Simulation summary

Formula, Symmetry, Case, Functional, Work function [eV]
trigonal SnPd3Mg2(10-10) surface, "P-3m1, #164", 11.7 Å slab, HSE06, 3.63